Simulation summary

[DFT-PBEsol] tetragonal In4Ag (space group #87), (100) surface, film 6.9 angstroms in thickness: vacuum work function = 4.15 eV
[vdW-DF3-opt2] GaSb (space group I-4m2), (100) surface, 8.2 Å film: vacuum work function = 4.67 eV; vs measured: GaSb (F-43m): work function 4 eV (single crystal, (100) face, p-type)
[DFT-HSE06] monoclinic ZrHf5N5 (space group #12), O_i⁰, supercell size: 44 atoms, reference: pure elements (remark: doubtful: it includes the strain energy of another functional's geometry): energy of formation = -4.11 eV
[DFT-r2SCAN] trigonal GaSc3CN (space group #164), W_Sc (next to 3 C), sublattice concentration 1/18: energy of substitution = -1.84 eV
[SCAN+rVV10] scandium oxyiodide, F_O (site 2 of 2) in a sheet, sublattice concentration 1/8 (remark: doubtful: the moment doesn't fit the electron count, so bands are partly filled on this k-mesh): net spin magnetic moment per cell = 0.568 μB, largest atomic spin magnetic moment = 0.118 μB
[PBEsol+DMFT] trigonal Cu2Ni (space group #164): max. long-lived d moment (PM state) = 0.192 μB, largest instantaneous d-shell magnetic moment = 1.000 μB
[rMS-RPBEl] trigonal AlNb3C2N2 (space group #156): near-Fermi-level density of states (DOS, window half-width ≈ 0.4 eV) = 0.479 states/eV per atom
[HISS+SOC] trigonal PbLa2I2 (space group #164), nanosheet, layer count 2: calculated electronic band gap = 0.25 eV
[DFT-PBEsol] Al2Ca4N, thin film exposing the (110) face, ~8 Å thick, indexed on the ordered crystal's axes: near-Fermi-level density of states (DOS, window half-width ≈ 0.2 eV) = 0.465 states/eV per atom
[DFT-PBEsol] ordered InSe0.75S0.25, P_S (site 2 of 2) in a sheet, sublattice concentration 1/4 (remark: doubtful): ionization potential = 5.71 eV
[r2SCAN+rVV10+SOC] orthorhombic Y4CN (space group #74), (110) surface, film 5.0 angstroms in thickness: near-Fermi-level density of states (DOS, window half-width ≈ 0.2 eV) = 0.721 states/eV per atom
[r2SCAN+SOC] La4NiGa3 (space group Pmm2), Y substituting for La (9-fold site), 1 in 16 (remark: doubtful: it includes the strain energy of another functional's geometry): energy of substitution = -0.14 eV
[PBEsol+D3(BJ)] monoclinic ordered GaSe0.5S0.5 (space group #6), nanosheet, layer count 2: direction-averaged hole mass mh (harmonic mean) = 2.997 m₀
[DFT-r2SCAN] AlPSiS, Si_Al⁰ in a sheet, supercell size: 48 atoms (remark: doubtful): net spin magnetic moment per cell = 0.489 μB, largest atomic spin magnetic moment = 0.020 μB
[r2SCAN+SOC] tetragonal AlGa5Y (space group #123), Ga_Y⁰, supercell size: 28 atoms, reference: pure elements: energy of formation = 2.94 eV
[DFT-PBEsol] TbNiAl2 (space group Cmcm), (001) surface, 3.4 Å film: near-Fermi-level density of states (DOS, window half-width ≈ 0.2 eV) = 2.608 states/eV per atom, spin polarization near the Fermi level = -63.87 %, largest atomic spin magnetic moment = 5.738 μB
[DFT-r2SCAN] tetragonal CuPN2 (space group #122), Cr_P, sublattice concentration 1/8: energy of substitution = -0.06 eV
[PET-OMAD-S (machine-learned potential)] FePSe (space group P21/c), (001) surface, 5.3 Å film: surface formation energy = 0.86 J m-2
[DFT-r2SCAN] 9R-BaRuO3 (space group R-3m), Mg substituting for Ru (site 2 of 2), 1 in 6: energy of substitution = -3.04 eV
[SG4] trigonal InPd3Hf2 (space group #164): near-Fermi-level density of states (DOS, window half-width ≈ 0.4 eV) = 0.630 states/eV per atom
[evGW0@r2SCAN] Sr2AlNbO6 (space group Fm-3m), S substituting for O, 1 in 24: calculated widest gap in the density of states around EF = 4.441 eV, calculated energy of the lowest unoccupied state relative to the highest occupied state = 4.441 eV
[r2SCAN+D3(BJ)] trigonal W3TaS7Te (space group #156): near-Fermi-level density of states (DOS, window half-width ≈ 0.4 eV) = 0.205 states/eV per atom
[r2SCAN+SOC] AuAgCu2 (space group Pmmm), neutral Ag-on-Cu antisite, 32-atom cell, from the pure elements (remark: doubtful: it includes the strain energy of another functional's geometry): energy of formation = 0.10 eV
[PET-OMAD-S (machine-learned potential)] monoclinic Au4Pd2Ti (space group #12), (100) surface, film 4.5 angstroms in thickness: surface formation energy = 1.57 J m-2